Computed values

PBE run on MgO (magnesia), (110) face, 15.0 Å slab finished: nearest-neighbor distance averaged over all atoms = 2.079 angstrom, slab thickness d between the centres of the outermost atoms = 13.44 angstrom, shortest interatomic distance = 2.020 angstrom
r2SCAN run on GaAl [C2/m, monoclinic], (100) face, 14.2 Å slab (remark: doubtful: it includes the strain energy of another functional's geometry) finished: γ_surf = 0.62 J/m2
PBEsol run on Ti4NbC2N3 [R3m, rhombohedral], O_N (site 1 of 3), O doping level: 8.33% finished: DOS within ~0.4 eV of EF = 0.365 states/eV per atom
PBE+D3(BJ) run on Zr3S4Se2 [C2/m] finished: a-axis lattice constant = 19.04 angstrom, unit-cell edge length b = 3.671 angstrom, unit cell dimension c = 5.854 angstrom, density ρ = 4.544 g/cm³, nearest-neighbor distance averaged over all atoms = 2.576 angstrom, conventional unit cell angle β = 90.19 °
r2SCAN+rVV10 run on orthorhombic palladium disulfide [Pbca, orthorhombic], nanosheet, 1-layer slab finished: enthalpy of formation = -0.29 eV/atom
SevenNet-l3i5 (machine-learned potential) run on Bi2GeO5 [Cmc21, orthorhombic], V_Bi[0], 32-atom cell, μi = μi(pure element) finished: formation energy E_f = 6.47 eV
PBEsol run on TiMoP2 [Imm2, orthorhombic] finished: DOS within ~0.2 eV of EF = 0.215 states/eV per atom, mean Fermi velocity ⟨vF⟩ = 2.814 10⁵ m/s, Voigt–Reuss–Hill shear modulus = 110.9 GPa, Young's modulus (Voigt–Reuss–Hill average) = 279.1 GPa, Poisson's ratio (Voigt–Reuss–Hill average) = 0.258, aggregate compressional wave velocity VP = 7.564 km s⁻¹
SevenNet-0 (machine-learned potential) run on LaY3O6 [P3m1, trigonal], (11-20) face, 5.6 Å slab finished: γ_surf = 1.20 J/m2
optB88-vdW run on W3Se4S2, nanosheet finished: enthalpy of formation = -0.64 eV/atom
PBEsol run on CoPtNi [P4/nmm, tetragonal] finished: maximum atom-resolved spin moment = 0.000 μB
PBE+rVV10L run on Pd2TeSe3 [P21, monoclinic], nanosheet, 2 monolayers (remark: doubtful) finished: IP = 4.79 eV
PBEsol run on NbMoB4 [P6/mmm, hexagonal], (11-20) face, 6.2 Å slab finished: workfunction = 4.98 eV